{"compound": "sapphire (aluminum oxide)", "system": "interstitial rhodium atom, charge 0, spin 1/2, about C1 symmetry, nucleus: O with 4 Al at 1.82 to 2.20 Å and 1 Rh at 2.10 Å, 2.1 Å from the atom with the most spin", "method": "r²SCAN on HSE06 geometries", "quadrupole coupling eQVzz/h of ¹⁷O [MHz]": 1.40, "net spin on the atom (in its Voronoi cell) [electrons]": 0.065}
{"compound": "clean W(110)", "system": "band of the bend of CH bonded to two C and W (mixed with the bend of CH bonded to two C and three W; C-C stretch of CH bonded to two C and W; the higher in wavenumber of 2 such; one mode per cell) at the reacting site after the step RuCp2 → Ru(C5H5)* + C5H5*, in-plane cell area of 1.1 nm²", "method": "r²SCAN+rVV10", "remark": "not checked against measurements; the product may have lower forms", "infrared intensity (per cell, field normal to the surface) [km/mol]": 0.2}
{"compound": "a-GaZnO (Ga:Zn = 5:1)", "system": "O atom (neighbours Ga at 1.88 Å (which has 5 O), Ga at 2.01 Å (5 O), Zn at 2.02 Å (4 O), Zn at 2.30 Å (4 O)), defect-free quenched configuration #5, spectral broadening 1 eV, measured ZnO peak used as the energy calibration standard", "method": "LAK with a full core hole on r²SCAN geometries", "remark": "not checked against measurements; a learned potential made the glass", "peak cross-section of the O K-edge absorption (1st of 3 peaks) [Mb]": 1.04, "peak cross-section of the O K-edge absorption (2nd of 3 peaks) [Mb]": 0.93, "peak cross-section of the O K-edge absorption (3rd of 3 peaks) [Mb]": 0.57}
{"compound": "CH adsorbed on the mixed aluminum/cobalt-terminated (110) face of CoAl already covered with 3.3 Al(CH3) species per square nanometer", "system": "in-plane cell area 0.91 nm²", "method": "rev-vdW-DF2", "remark": "this method missed its lab check on clean surfaces", "formation energy (against CH4(g) and H2(g)) [eV]": 0.89, "change in adsorption energy from the clean surface (positive if weaker) [eV]": 0.01}
{"compound": "α-cristobalite SiO2(101) with 4.9 single silanols per nm²", "system": "surface O atom (bonded to Si, and to W of the adsorbate; 0.3 Å below the adsorbate-free surface's top heavy atom) beside the adsorbed product of the step O-WCl4* + AlHMe2 → O-WHCl3* + AlMe2Cl (earlier: WCl5 binds at O-H and loses Cl as HCl), coverage 0.61 per nm²", "method": "HSE06 ΔSCF on r²SCAN+rVV10 geometries", "remark": "its lab check passed, but had no case like this; the product may have lower forms", "core-level O 1s binding energy (from the vacuum level of the adsorbate-free surface, calibrated to one measured line) [eV]": 537.82, "core-level O 1s binding-energy shift (relative to the substrate's own line) [eV]": -0.13}
{"compound": "gaseous W(CO)2(NO)", "system": "name: dicarbonyl(nitrosyl)tungsten", "method": "G0W0@ωB97X-D3(BJ)//ωB97X-D3(BJ)", "remark": "not checked against measurements", "binding energy of occupied level 7 (counted from the highest, with levels of like energy grouped) [eV]": 15.2, "binding energy of occupied level 8 (counted from the highest, with levels of like energy grouped) [eV]": 15.6, "binding energy of occupied level 9 (counted from the highest, with levels of like energy grouped) [eV]": 16.3, "binding energy of occupied level 10 (counted from the highest, with levels of like energy grouped) [eV]": 18.2, "binding energy of occupied level 11 (counted from the highest, with levels of like energy grouped) [eV]": 18.6, "binding energy of occupied level 12 (counted from the highest, with levels of like energy grouped) [eV]": 21.1}
{"compound": "SiO2/4H-SiC (polar faces)", "system": "O atom (bonded to 2 Si at 1.59 to 1.60 Å with an angle of 133°; 3.0 Å from the defect's centre; 1.8 Å into the amorphous SiO2 from the interface at the C face (000-1) of 4H-SiC) at a C dangling bond (backed by three Si) with added F (charge 0; 0.2 Å into the 4H-SiC from the interface at the C face (000-1) of 4H-SiC) in a stack", "method": "PBEsol ΔSCF on HSE06 geometries", "remark": "atoms' shifts narrowly missed their lab check; one small model of the interface", "core-level O 1s binding-energy shift (relative to the mean line inside the amorphous SiO2 without the defect) [eV]": -0.68, "initial-state part of the O 1s shift (relative to the mean line inside the amorphous SiO2 without the defect) [eV]": -0.27, "final-state (screening) part of the O 1s shift (relative to the mean line inside the amorphous SiO2 without the defect) [eV]": -0.41}
{"compound": "t-Hf0.75Zr0.25O2:Mg (P42/nmc) with 6.25% Mg on the cation sublattice and 3.12% charge-compensating V_O on the O sublattice", "system": "unstressed, disorder represented by a single Hf23Zr7Mg2O62 quasirandom cell", "method": "r²SCAN+rVV10", "remark": "the tetragonal cell is distorted, and is tetragonal only on average", "effective coordination number of O": 3.4, "mean bond length of O [Å]": 2.132}
{"compound": "amorphous In-Ga-Zn oxide (In:Ga:Zn = 2:3:1)", "system": "O atom (bonded to 1 In, 1 Ga and 1 Zn; 3.57 Å from the defect) at interstitial H (charge +1; as a hydroxyl; nearest metals Ga at 2.5 Å, In at 2.6 Å, In at 2.6 Å, In at 2.8 Å and Zn at 3.2 Å)", "method": "HSE06 on r²SCAN geometries", "remark": "such values missed their lab check; a learned potential made the glass; includes a lasting rearrangement of the glass; the sign means little, as η is near 1", "quadrupole coupling C_Q of ¹⁷O [MHz]": -5.80}
{"compound": "BP:Se (F-43m, [Se] = 1.3×10²¹ cm⁻³, 3.12% of the P sublattice)", "system": "neutral dopants arranged periodically, fixed undoped r2SCAN cell, without spin-orbit interaction", "method": "LAK on r²SCAN geometries", "remark": "not checked against measurements", "Fermi level above the conduction band edge [eV]": 0.281}
{"compound": "otherwise uncovered (110) surface of AlSb", "system": "reaction PH3(g) + Cl* → PH2* + HCl(g) (exchange with a surface group; the molecule's H atom bonds to the surface group's Cl atom, and the rest of the molecule stays on the surface) at a surface Al atom, H on an adjacent Sb, 1.61 nm² surface cell", "method": "rev-vdW-DF2//r²SCAN+rVV10", "remark": "not checked against measurements", "adsorption energy before reaction (negative if bound) [eV]": -1.01, "reaction energy (from the separated reactants to the separated products) [eV]": 1.06}
{"compound": "bare RuO2(110) surface", "system": "etch step NF3(g) → F (on 1 Ru) + NF2 (on 1 Ru) (NF3 breaking its N-F bond), surface area of 1.18 nm² per cell", "method": "transition-state theory on rev-vdW-DF2//r²SCAN+rVV10", "remark": "not checked against measurements; its electronic state is in doubt; r2SCAN+rVV10's magnetism here may be an artefact", "log10 of the rate of crossing the barrier in s⁻¹ (from the gas at 1 Torr, per free site, 600 °C)": 4.5, "log10 of the rate constant of crossing the barrier in s⁻¹ (from the adsorbed state, 25 °C)": 11.8, "log10 of the rate constant of crossing the barrier in s⁻¹ (from the adsorbed state, 600 °C)": 12.3}
{"compound": "4H-silicon carbide", "space_group": "P6_3mc", "system": "arsenic–vacancy complex (As_Si–V_Si), Si h site and Si k site, spin polarization 1 μB at q=-2, 0 μB at q=-3, metastable atomic arrangement at q=-2", "method": "HISS + one-dimensional multiphonon theory with HSE06 coupling", "remark": "such values missed their lab check badly, and real capture can be far faster", "direct multiphonon capture cross-section at 300 K (electron capture at charge -2) [cm²]": 2.8e-20}
{"compound": "hydroxylated HfO2(001) of the monoclinic phase, with 7.6 bridging OH groups per nm²", "system": "reaction O-H* + Zr(NMe2)4 → O-Zr(NMe2)3* + HNMe2 (first ligand exchange), in-plane supercell area of 1.06 nm²", "method": "RPBE//r²SCAN+rVV10", "remark": "r2SCAN+rVV10 missed its lab check on barriers; no saddle was found; the barrier from the intact adsorbed state is unknown", "overall barrier (largest rise from any state to a later one, desorption included) [eV]": 0.52}
{"compound": "La2Si2O7 in the amorphous state", "system": "one H2 molecule", "method": "r²SCAN on r²SCAN+rVV10 geometries", "remark": "not checked against measurements; a learned potential made the glass; in some cells a lower path may be missing, or the barrier is only a lower bound for its path, or a structure isn't fully relaxed, or the top is approximate, as no saddle converged", "barrier to permeation (highest point of the easiest path through the glass, relative to the free gas, median over 5 cells) [eV]": 1.08, "barrier to diffusion (highest point of the easiest path through the glass, relative to the lowest site, median over 5 cells) [eV]": 1.10}
{"compound": "wurtzite aluminum nitride", "system": "cadmium-for-aluminum substitution, charge 0, spin 1/2, about C3v symmetry, nucleus: Cd with 4 N at 2.12 to 2.26 Å, part of the defect, 2.26 Å from the atom with the most spin", "method": "HSE06 hybrid DFT", "net spin on the atom (in its Voronoi cell) [electrons]": 0.052, "net s spin on the atom (in its PAW sphere) [electrons]": -0.016, "net p spin on the atom (in its PAW sphere) [electrons]": 0.026, "net d spin on the atom (in its PAW sphere) [electrons]": 0.053, "net f spin on the atom (in its PAW sphere) [electrons]": 0.003}